Computed values

At the r²SCAN+rVV10 level, AgInSiSe4 (space group I-4) shows an energy separation ΔE to the next valence band of 0.14 eV.
According to r2SCAN meta-GGA, Zr10Si7 (space group P-31m) has an unscreened intraband plasma energy of 2.51 eV, a smallest principal Drude plasma energy ħω_p of 1.78 eV, a lowest plasmon frequency of 17.52 eV, a solar absorptance of an opaque sample of 48 %, a daylight transmission at 10 nm thickness of 27 % and a width of the energy range where the principal components of Re ε differ in sign of 0.00 eV.
At the HSE06 hybrid DFT level, CaAgF6 (space group C2/m) shows a computed smallest direct gap of 2.07 eV.
According to r2SCAN meta-GGA, Ca2(SO3)2·H2O (space group Pbcn) has an energy above the hull (EAH) of 62 meV/atom, a cohesive energy per atom of 4.69 eV per atom and a density of 2.54 g/cc.
At the r2SCAN meta-GGA level, CrMn2GaN (space group P4/mmm) shows a computed VBM–CBM gap of 0.00 eV.
At the r2SCAN meta-GGA level, Al2GaY (space group Cmcm) shows an E_f of -0.40 eV per atom.
According to r²SCAN shifted to the HSE06 gap+SOC, ZrInCuTe3 (space group P21/m) has a long-wavelength refractive index of 4.41, an electronic part of the relative permittivity (εel) of 19.4, a real part of the complex refractive index at 589 nm of 4.21, a long-wavelength birefringence of 0.897, a birefringence Δn at 589 nm of 0.300 and an E_onset (direct absorption, α = 1/μm) of 0.41 eV.
At the r²SCAN+U level, Rb2WF7 (space group C2/c) shows an electron density-of-states effective mass of 17 m_0, an effective conduction band density of states (300 K) of 1.8e+21 cm⁻³, a CB1–CB2 separation within the CBM spin channel of 0.00 eV, an opposite-spin CB edge relative to the overall CB minimum of 0.54 eV, a hole density-of-states effective mass of 14 m_0 and a valence band effective density of states Nv at 300 K of 1.3e+21 cm⁻³.
According to r2SCAN meta-GGA, Cu6Ba2P5 (space group I4/mmm) has a Ba-site Vzz of -2.82 ×10²¹ V/m², an EFG asymmetry (Ba) of 0.00, an unsigned quadrupole coupling constant (QCC) of Ba of 16.1 MHz and a position of the highest-frequency peak in the barium NQR spectrum of 8.04 MHz.
At the r²SCAN+rVV10 level, C22H18Cl2N2Pd (space group P-1) shows an unsigned quadrupole coupling constant (QCC) of Cl of 37.2 MHz and a position of the highest-frequency peak in the chlorine NQR spectrum of 18.7 MHz.
According to r²SCAN shifted to the HSE06 gap, ordered Cs0.5Na0.5HgF4 (space group P-1) has a refractive index at 589 nm for light polarized at 46° to b of 1.49, a refractive index at 589 nm for light polarized at 45° to b of 1.95 and a principal index of refraction at λ = 589 nm with vibration direction 44° from c of 2.10.
At the r²SCAN+rVV10 shifted to the HSE06 gap level, SnB2F8 (space group C2/m) shows a principal index of refraction at λ = 589 nm with vibration direction 47° from c of 1.56, a refractive index nb at 589 nm of 1.57 and a n(589 nm) at 24° from the a axis of 1.59.
According to r2SCAN meta-GGA, Ni6Sc2B (space group R-3m) has an interband imaginary permittivity ε″ at 0.5 eV of 58, an interband imaginary permittivity ε″ at 0.75 eV of 25, an interband imaginary permittivity ε″ at 1 eV of 31, an interband imaginary permittivity ε″ at 1.25 eV of 32, an interband imaginary permittivity ε″ at 1.5 eV of 32 and an interband imaginary permittivity ε″ at 2 eV of 24.
At the r2SCAN meta-GGA level, Sn5AgMg6 (space group Cmmm) shows an interband imaginary permittivity ε″ at 0.5 eV of 178, an interband imaginary permittivity ε″ at 0.75 eV of 111, an interband imaginary permittivity ε″ at 1 eV of 61, an interband imaginary permittivity ε″ at 1.25 eV of 33, an interband imaginary permittivity ε″ at 1.5 eV of 21 and an interband imaginary permittivity ε″ at 2 eV of 14.
At the r²SCAN+rVV10 level, C4H7BrINS2 (space group Cc) shows an energy above the hull (EAH) of 165 meV/atom, a cohesive energy per atom of 3.94 eV per atom, a density of 2.57 g/cc and a heat of formation with spin-orbit effects included of -0.119 eV per atom.
According to r2SCAN meta-GGA, CrZrGe (space group Pnma) has an average QTAIM atomic volume of Zr of 15.4 Å^3, an average QTAIM atomic volume of Cr of 14.2 Å^3 and an average QTAIM atomic volume of Ge of 22.1 Å^3.